Simulation summary

SevenNet-l3i5 (machine-learned potential) gives Mg2 Pd1 (space group I4/mcm, tetragonal) a lowest zone-center optical phonon frequency (negative if imaginary) of 76.11 1/cm.
DFT (r2SCAN) gives In1 Li1 S1 Se1 (space group I2_12_12_1, orthorhombic) (uniaxial [100] strain of -1.5%) a lowest zone-center optical phonon frequency (negative if imaginary) of 76.00 1/cm, a mean high-frequency relative permittivity of 5.026 and a zero-frequency electronic refractive index (directional average) of 2.242.
Stillinger-Weber (force field) gives Cd5 S1 Se5 Zn1 (space group R3, rhombohedral) (under biaxial strain of -0.5% in the (0001) plane) a lowest zone-center optical phonon frequency (negative if imaginary) of 78.31 1/cm.
HSE12 gives Co1 Nb1 Pd1 Si2 (space group I-4m2, tetragonal) (remark: doubtful) a lowest zone-center optical phonon frequency (negative if imaginary) of 106.1 1/cm.
DFT (r2SCAN) predicts that Si3 Sn1 (space group Pmmn, orthorhombic) has a lowest zone-center optical phonon frequency (negative if imaginary) of 75.09 1/cm.
DFT (r2SCAN) gives CsCl2 (space group I4/mmm) (-1.5% uniaxial strain along [100]) a lowest zone-center optical phonon frequency (negative if imaginary) of 20.65 1/cm, a mean high-frequency relative permittivity of 2.985 and a zero-frequency electronic refractive index (directional average) of 1.728.
DFT (r2SCAN) gives Al1 Ga1 N2 (space group R-3m, rhombohedral) a lowest zone-center optical phonon frequency (negative if imaginary) of 191.5 1/cm.
DFT (PBEsol) predicts that Ba1 La1 N1 (space group P4/nmm, tetragonal) (remark: doubtful: differences from other cells or methods may come from unequal k-meshes, smearings or other settings) has a lowest zone-center optical phonon frequency (negative if imaginary) of 43.84 1/cm.
PET-OMat-S (machine-learned potential) predicts that Co1 Ga1 Mn1 (space group I4mm, tetragonal) has a lowest zone-center optical phonon frequency (negative if imaginary) of 193.6 1/cm.
DFT (r2SCAN) gives Fe1 Nb1 O6 Pb1 Sr1 (space group F-43m, cubic) (remark: not the ground state) a lowest zone-center optical phonon frequency (negative if imaginary) of -122.9 1/cm.
DFT (PBEsol) gives BaPdLiIn (space group R3m) a lowest zone-center optical phonon frequency (negative if imaginary) of 56.15 1/cm.
DFT (r2SCAN) gives Ba2SrWO6 (space group C2/m) a lowest zone-center optical phonon frequency (negative if imaginary) of 60.05 1/cm, a mean high-frequency relative permittivity of 4.103 and a zero-frequency electronic refractive index (directional average) of 2.026.
DFT (PBEsol) gives In1 La1 Sc1 Zn1 (space group F-43m, cubic) a lowest zone-center optical phonon frequency (negative if imaginary) of 96.23 1/cm, an electron-phonon mass enhancement parameter λ of 0.435 and a mean free path of electrons at 300 K of 3.312 nm.
PET-OMat-S (machine-learned potential) predicts that Fe1 Mn2 Ti3 (space group P4/mmm, tetragonal) ((001) in-plane biaxial strain of +3%, no out-of-plane cell relaxation) has a lowest zone-center optical phonon frequency (negative if imaginary) of 99.61 1/cm.
DFT (PBEsol) predicts that Ga1 Mo1 Ni1 (space group I4mm, tetragonal) has a lowest zone-center optical phonon frequency (negative if imaginary) of 157.0 1/cm.
PET-OMAD-S (machine-learned potential) gives Bi1 Ti1 Zr1 (space group I4/mmm, tetragonal) a lowest zone-center optical phonon frequency (negative if imaginary) of 67.32 1/cm.
DFT (PBEsol) predicts that Ba5 S3 Se1 Te1 (space group Cm, monoclinic) has a lowest zone-center optical phonon frequency (negative if imaginary) of 52.51 1/cm, a mean high-frequency relative permittivity of 5.400 and a zero-frequency electronic refractive index (directional average) of 2.324.
DFT (r2SCAN) gives LaPdO4 (space group P-1) a lowest zone-center optical phonon frequency (negative if imaginary) of 72.87 1/cm.
hybrid DFT (HSE06) gives Ag2 Mg1 Se4 Si1 (space group I-4, tetragonal) a lowest zone-center optical phonon frequency (negative if imaginary) of 27.39 1/cm.
r2SCAN+D3(BJ) gives 1T-PtS2 (space group P-3m1) (+3% biaxial strain in the (10-10) plane) a lowest zone-center optical phonon frequency (negative if imaginary) of 294.6 1/cm.
DFT (r2SCAN) predicts that Cd4 S5 Te2 Zn3 (space group R3m, rhombohedral) (at p = 1.5 GPa) has a lowest zone-center optical phonon frequency (negative if imaginary) of 15.34 1/cm.
DFT-LDA gives Cd1 Pd1 Rh1 Zn1 (space group F-43m, cubic) (using the MgRhPdZn cell parameters) a lowest zone-center optical phonon frequency (negative if imaginary) of 184.9 1/cm.
DFT (r2SCAN) predicts that Al1 Bi3 Ga3 P1 (space group Pmm2, orthorhombic) has a lowest zone-center optical phonon frequency (negative if imaginary) of 33.36 1/cm.
DFT (r2SCAN) predicts that MgSc3Ag2 (space group P4/mmm) (on the lattice of MgSc3Pd2) has a lowest zone-center optical phonon frequency (negative if imaginary) of 84.30 1/cm.